DFT results

Cd2SrBr6 (C2/m, no. 12) | HSE | calculated direct band gap: 3.91 eV | calculated E_gap with SO coupling: 3.80 eV | calculated minimum direct band gap with spin-orbit coupling: 3.80 eV